DFT results

[HSE06 hybrid DFT] interstitial Mo inside the layer in free-standing monolayer MoS2 (2H) under 4% biaxial tension (remark: not checked against measurements): binding energy of the free neutral atom to the sheet (positive if bound) = 2.48 eV